Compound & Symmetry & System & Method & Remark & Result \\
\hline
a-HfO$_2$/a-In$_3$GaZn$_2$O$_8$ interface with a nearby oxygen vacancy & - & 4.4 Å into the amorphous HfO2 from interface 1, at a site bonded to 3 Hf & HSE06 & one site in one model; this method missed its lab check & isotropic Hf-177 hyperfine coupling of the atom with the most spin (charge state +1) 205.6 MHz \\
4H-SiC(0001), with one H on each top Si atom, after adsorbing 12.2 O per nm² & - & reaction 1/2 O2(g) → O(surface), 0.98 nm² cell & rev-vdW-DF2//r2SCAN+rVV10 & r2SCAN+rVV10 missed its lab check on metals; a rebuilt layer, which a real surface needn't reach; on the hexagonally stacked one of this polytype's two terraces & mean reaction energy (from zero up to this coverage) -4.23 eV; mean reaction energy (from 6.1 per nm² up to this coverage) -4.81 eV \\
Ru(0001) with one fcc-bound H atom per top-layer Ru atom & - & C atom (in C11H24HfN3, which has no bond to the surface; bonded to 3 H and N; 3.9 Å above the adsorbate-free surface's top heavy atom) of reacted HfCp(NMe2)3 (turned into C11H24HfN3 (with H from the slab, with no bond to the surface)), coverage 0.99 per nm² & PBEsol ΔSCF on r2SCAN+rVV10 geometries & its lab check passed, but had no case like this; other products may be lower; the hole is probably overscreened in this small cell; a charge-transfer final state, so the main line may lie higher & core-level C 1s binding energy (from the Fermi level, calibrated to one measured line) 286.29 eV \\
low-density non-crystalline InGaZnO$_4$ (mass density 5.53 g/cm³) & - & O atom (bonded to 1 In and 2 Ga; 3.36 Å from the defect) at interstitial H (charge -1; as H on metal; nearest metals Ga at 1.7 Å, Ga at 2.0 Å, Zn at 2.9 Å, Ga at 2.9 Å and Ga at 3.4 Å) & r2SCAN & not checked against measurements; a learned potential made the glass; usually not the lowest form at this charge; includes a lasting rearrangement of the glass; without the cell's charged background, about 0.2 eV higher per unit of positive charge; with the core hole its sign may differ & initial-state O 1s binding-energy shift (relative to its element's mean in the defect-free film) -0.19 eV; initial-state O 1s binding-energy shift (relative to the same atom without the defect) 0.26 eV \\
cleavage of the Si–C bond in Si(OH)$_3$-CH$_2$SiH$_3$ (model cluster for SiC or SiCO) by aqueous F⁻ & - & 3 further explicit waters, etchant at 1 mol/L, associative path & ωB97M-V/SMD//B3LYP-D4 & this method missed its lab check; the change with temperature is unreliable & Gibbs energy barrier at 80 °C (largest rise from the reactants or any minimum reached first) 147.8 kJ/mol; log10 of the Eyring rate per bond in s⁻¹ (80 °C, 1 mol/L of etchant) -9.0 \\
gaseous Si(iBu)Cl2⁺ & - & singlet, cation of: dichloro(isobutyl)silicon & ωB97X-D3(BJ) & - & Si-C distance (center to ligand) 1.825 Å; Si-Cl distance (center to ligand) 1.964 Å; smallest C-Si-Cl angle 121 degrees; largest C-Si-Cl angle 123 degrees; Cl-Si-Cl angle 116 degrees \\
amorphous W4N & - & without spin & RPBE on rescaled r2SCAN cells & not checked against measurements; a learned potential made the glass & density 16.95 g/cm³ \\
strained Si$_{0.75}$Ge$_{0.25}$(001)-(2×1):H, lattice-matched in plane to Si (strain −1.0%) & - & reaction PH3(g) + H* → PH2* + H2(g) (exchange with a surface group; the two bonds swap partners) at a surface Si atom, 2.36 nm² cell & transition-state theory on ωB97M-V//r2SCAN+rVV10 with a CCSD(T) cluster correction & not checked against measurements; one random arrangement of the alloy & log10 of the rate of crossing the barrier in s⁻¹ (from the gas at 1 Torr, per free site, 400 °C) -14.0; log10 of the rate of crossing the barrier in s⁻¹ (from the gas at 1 Torr, per free site, 600 °C) -10.1; log10 of the rate of crossing the barrier in s⁻¹ (from the gas at 1 Torr, per free site, 800 °C) -7.5; log10 of the rate of crossing the barrier in s⁻¹ (from the gas at 1 Torr, per free site, 1000 °C) -5.8; log10 of the rate constant of crossing the barrier in s⁻¹ (from the adsorbed state, 400 °C) -6.3; log10 of the rate constant of crossing the barrier in s⁻¹ (from the adsorbed state, 600 °C) -2.1 \\
an isolated pair of neutral P and W atoms & - & lowest electronic state found, relative to the separate atoms & scalar-relativistic ωB97M-V & not checked against measurements; lacks spin-orbit coupling, which matters here & interaction energy (0.9 Å apart) 192.9 eV; interaction energy (1 Å apart) 120.9 eV; interaction energy (1.1 Å apart) 76.39 eV; interaction energy (1.2 Å apart) 48.56 eV; interaction energy (1.3 Å apart) 30.15 eV; interaction energy (1.4 Å apart) 18.05 eV \\
crystalline MgO & Fm-3m & etch reaction MgO(s) + 2 Hacnac(g) → Mg(acnac)2(g) + H2O(g) (acnac = 4-iminopent-2-en-2-olate) & r2SCAN+rVV10 & - & overall reaction energy per atom removed 0.97 eV \\
gas-phase dissociative ionization e⁻ + InH(NMe3) → InH⁺ + NMe3 + 2 e⁻ & - & - & CCSD(T)//ωB97X-D3(BJ) & not checked against measurements & thermochemical threshold energy at 0 K 8.59 eV \\
tetragonal P42/nmc ZrO$_2$ with Gd substituting 6.25% of the cation sites and charge-compensating vacancies on 1.56% of the O sites & - & clamped to the polar phase's (111) plane at -2% biaxial strain, in its own lowest orientation, one quasi-random Zr30Gd2O63 cell & PBEsol & not checked against measurements & shortest edge of the pseudocubic cell 5.073 Å; middle edge of the pseudocubic cell 5.084 Å; longest edge of the pseudocubic cell 5.181 Å \\
sublimation 1/2 Ga2(NEt2)2(tBu)2Cl2(s) → GaC8ClH19N(g) & - & molecular crystal, space group P-1, 1 formula unit per primitive cell & rev-vdW-DF2 & this method missed its lab check on differences between like compounds; probably too high, as the crystal has no thermal expansion or disorder; a very soft mode may overstate the entropy and pressure & sublimation entropy at 298 K and 1 bar 262 J/(mol K) \\
gas-phase dissociative electron attachment e⁻ + TeHPh → TePh⁻ + H & - & - & r2SCAN-D4//ωB97X-D3(BJ) & not checked against measurements & thermochemical threshold energy at 0 K 0.50 eV \\
Sn-substituted HfO$_2$ (monoclinic, P21/c) with a Sn cation fraction of 6.25% & - & clamped to the polar phase's (001) plane at -2% biaxial strain, in its own lowest orientation, one quasi-random Hf30Sn2O64 cell & LDA & not checked against measurements & mean static permittivity (at fixed strain) 16.6; static permittivity normal to the film (at fixed strain, with its long axis along the film's normal and its twofold axis in the film's plane) 14.3; mean optical permittivity 5.01; lowest principal static permittivity (at fixed strain) 14.0; middle principal static permittivity (at fixed strain) 17.4; highest principal static permittivity (at fixed strain) 18.6 \\
amorphous SiO$_2$ with 4.1 OH/nm² & - & reaction OH* + CF3COOH → O2CCF3* + H2O, 1.45 nm² cell, gas at 10 Pa & transition-state theory on optB88-vdW//r2SCAN+rVV10 & r2SCAN+rVV10 missed its lab check on sticking probabilities; one patch of a glass that a learned potential made; the slab has a lower form & log10 of the net rate per site in s⁻¹, ignoring competing reactions (150 °C) -3.1; log10 of the net rate per site in s⁻¹, ignoring competing reactions (250 °C) -2.9; log10 of the net rate per site in s⁻¹, ignoring competing reactions (350 °C) -2.8; log10 of the net rate per site in s⁻¹, ignoring competing reactions (450 °C) -2.7 \\